Computed values

ordered In₀.₂₅Ga₀.₇₅Te₀.₅Se₀.₅ in P3m1, mercury-for-gallium substitution (site 2 of 3), substituted fraction x = 1/12; LDA (remark: doubtful: it includes the strain energy of another functional's geometry); substitution energy: 0.7 eV
ordered Mg₀.₅Zn₀.₅Te in R3m, gallium-for-zinc substitution (site 1 of 2), substituted fraction x = 1/8; r2SCAN+D3(BJ)-ATM (remark: doubtful: it includes the strain energy of another functional's geometry); substitution energy: 1.2 eV
Sn2S3Te in P3m1, As substituting for S (site 2 of 3), 1 in 12; r2SCAN+D3(BJ); substitution energy: 1.6 eV
CdHgZnTe₃ in P1, arsenic-for-tellurium substitution (site 1 of 6), substituted fraction x = 1/18; r2SCAN (remark: doubtful: it includes the strain energy of another functional's geometry); substitution energy: 1.2 eV
copper chromium disulfide in R3m, arsenic-for-sulfur substitution (4-fold site), substituted fraction x = 1/14; PET-OMat-S (machine-learned potential); substitution energy: 1.6 eV
niobium monohydride in I4/mmm, tantalum-for-niobium substitution, substituted fraction x = 1/16; PBEsol (remark: doubtful: the cells may differ in a second way, such as a distortion that only some of them made, so their differences needn't come from the stated change); substitution energy: 0.1 eV
ordered Al₀.₅In₀.₅ in R3̄m, gallium-for-indium substitution, substituted fraction x = 1/16; SevenNet-0 (machine-learned potential); substitution energy: -0.3 eV
TiTaAlC in P-3m1, Zn substituting for Al, 1 in 8; PBEsol (remark: doubtful: it includes the strain energy of another functional's geometry); substitution energy: 0.6 eV